Relaxed structures from a DFT study of cyclo[C(CH)CHCHCHCH] adsorbed on Rh(100)

They can include metastable forms and reference structures, such as a clean host or a free molecule. Learned potentials proposed many of the starting structures, and made any amorphous part.

A slab (C6H5Rh80), relaxed in rev-vdW-DF2 with the first 48 atoms held:
91
Lattice="10.7803 0 0 0 10.7803 0 0 0 22.5" pbc="T T F"
Rh 0 0 6
Rh 2.695 0 6
Rh 5.39 0 6
Rh 8.085 0 6
Rh 0 2.695 6
Rh 2.695 2.695 6
Rh 5.39 2.695 6
Rh 8.085 2.695 6
Rh 0 5.39 6
Rh 2.695 5.39 6
Rh 5.39 5.39 6
Rh 8.085 5.39 6
Rh 0 8.085 6
Rh 2.695 8.085 6
Rh 5.39 8.085 6
Rh 8.085 8.085 6
Rh 1.347 1.347 7.906
Rh 4.043 1.347 7.906
Rh 6.738 1.347 7.906
Rh 9.433 1.347 7.906
Rh 1.347 4.043 7.906
Rh 4.043 4.043 7.906
Rh 6.738 4.043 7.906
Rh 9.433 4.043 7.906
Rh 1.347 6.738 7.906
Rh 4.043 6.738 7.906
Rh 6.738 6.738 7.906
Rh 9.433 6.738 7.906
Rh 1.347 9.433 7.906
Rh 4.043 9.433 7.906
Rh 6.738 9.433 7.906
Rh 9.433 9.433 7.906
Rh 0 0 9.811
Rh 2.695 0 9.811
Rh 5.39 0 9.811
Rh 8.085 0 9.811
Rh 0 2.695 9.811
Rh 2.695 2.695 9.811
Rh 5.39 2.695 9.811
Rh 8.085 2.695 9.811
Rh 0 5.39 9.811
Rh 2.695 5.39 9.811
Rh 5.39 5.39 9.811
Rh 8.085 5.39 9.811
Rh 0 8.085 9.811
Rh 2.695 8.085 9.811
Rh 5.39 8.085 9.811
Rh 8.085 8.085 9.811
Rh 1.341 1.349 11.748
Rh 4.043 1.349 11.729
Rh 6.745 1.349 11.748
Rh 1.345 4.038 11.736
Rh 4.043 4.045 11.736
Rh 6.74 4.038 11.736
Rh 1.355 6.717 11.722
Rh 4.043 6.726 11.732
Rh 6.731 6.717 11.722
Rh 9.433 6.733 11.722
Rh 1.353 9.443 11.721
Rh 4.043 9.439 11.725
Rh 6.732 9.443 11.721
Rh 9.433 9.461 11.709
Rh 9.433 1.355 11.77
Rh 9.433 4.055 11.767
Rh 0.054 8.102 13.514
Rh 2.714 8.083 13.531
Rh 5.371 8.083 13.531
Rh 8.031 8.101 13.514
Rh 2.703 0.004 13.556
Rh 5.382 0.004 13.556
Rh 0.009 2.711 13.57
Rh 2.693 2.697 13.557
Rh 5.392 2.697 13.557
Rh 8.076 2.711 13.57
Rh 2.68 5.385 13.561
Rh 5.405 5.385 13.561
Rh 8.117 5.444 13.697
Rh 10.748 5.444 13.697
Rh 8.096 10.743 13.651
Rh 10.769 10.743 13.652
C 9.432 6.158 15.129
C 9.432 7.624 15.381
C 8.252 8.492 15.547
C 10.613 8.492 15.548
C 8.693 9.897 15.602
C 10.171 9.898 15.602
H 9.431 5.492 16.013
H 0.751 8.142 16.027
H 7.333 8.141 16.027
H 8.151 10.625 16.218
H 10.712 10.626 16.219

A slab (C6H5Rh80), relaxed in rev-vdW-DF2 with the first 48 atoms held:
91
Lattice="10.7803 0 0 0 10.7803 0 0 0 22.5" pbc="T T F"
Rh 0 0 6
Rh 2.695 0 6
Rh 5.39 0 6
Rh 8.085 0 6
Rh 0 2.695 6
Rh 2.695 2.695 6
Rh 5.39 2.695 6
Rh 8.085 2.695 6
Rh 0 5.39 6
Rh 2.695 5.39 6
Rh 5.39 5.39 6
Rh 8.085 5.39 6
Rh 0 8.085 6
Rh 2.695 8.085 6
Rh 5.39 8.085 6
Rh 8.085 8.085 6
Rh 1.347 1.347 7.906
Rh 4.043 1.347 7.906
Rh 6.738 1.347 7.906
Rh 9.433 1.347 7.906
Rh 1.347 4.043 7.906
Rh 4.043 4.043 7.906
Rh 6.738 4.043 7.906
Rh 9.433 4.043 7.906
Rh 1.347 6.738 7.906
Rh 4.043 6.738 7.906
Rh 6.738 6.738 7.906
Rh 9.433 6.738 7.906
Rh 1.347 9.433 7.906
Rh 4.043 9.433 7.906
Rh 6.738 9.433 7.906
Rh 9.433 9.433 7.906
Rh 0 0 9.811
Rh 2.695 0 9.811
Rh 5.39 0 9.811
Rh 8.085 0 9.811
Rh 0 2.695 9.811
Rh 2.695 2.695 9.811
Rh 5.39 2.695 9.811
Rh 8.085 2.695 9.811
Rh 0 5.39 9.811
Rh 2.695 5.39 9.811
Rh 5.39 5.39 9.811
Rh 8.085 5.39 9.811
Rh 0 8.085 9.811
Rh 2.695 8.085 9.811
Rh 5.39 8.085 9.811
Rh 8.085 8.085 9.811
Rh 9.438 1.343 11.741
Rh 6.735 1.352 11.727
Rh 1.346 4.039 11.739
Rh 6.727 4.039 11.724
Rh 9.431 4.035 11.725
Rh 1.352 6.728 11.736
Rh 4.046 6.739 11.733
Rh 6.738 6.73 11.718
Rh 9.429 6.728 11.717
Rh 1.355 9.438 11.725
Rh 4.041 9.445 11.735
Rh 6.739 9.439 11.717
Rh 9.432 9.441 11.724
Rh 1.35 1.339 11.762
Rh 4.028 1.355 11.752
Rh 4.02 4.062 11.758
Rh 8.081 5.387 13.547
Rh 10.747 5.371 13.547
Rh 5.45 8.09 13.531
Rh 8.084 8.08 13.536
Rh 10.768 8.069 13.539
Rh 8.073 10.778 13.55
Rh 2.683 0.015 13.645
Rh 5.406 0.009 13.551
Rh 2.687 2.731 13.573
Rh 5.385 2.701 13.556
Rh 8.078 2.696 13.553
Rh 10.763 2.695 13.56
Rh 5.399 5.388 13.553
Rh 10.774 10.734 13.636
Rh 2.624 5.401 13.722
Rh 2.809 8.11 13.651
C 2.658 6.737 15.243
C 0.488 8.343 15.544
C 1.917 7.954 15.564
C 0.436 9.826 15.592
C 2.703 9.189 15.67
C 1.815 10.333 15.653
H 3.552 6.558 15.866
H 3.729 9.222 16.035
H 10.525 7.741 16.08
H 10.415 10.323 16.149
H 2.052 0.487 16.168
